First-principles data

formula & space group & case & theory & result \\
\hline
Cd4S2SeTe & P-4m2 & - & PET-MAD-S 1.6 (machine-learned potential) & lowest optical phonon at the zone centre (negative if imaginary) 36.39 cm⁻¹; mean lattice thermal conductivity at 300 K 5.017 W/(m K); lattice thermal conductivity across the c axis at 300 K 5.258 W/(m K); lattice thermal conductivity along the c axis at 300 K 4.535 W/(m K); mean lattice thermal conductivity at 300 K with a single isotope of each element 5.114 W/(m K) \\
Sn2PbSi & P-6m2 & -3% uniaxial strain along [0001] & HSEsol & lowest optical phonon at the zone centre (negative if imaginary) 18.60 cm⁻¹ \\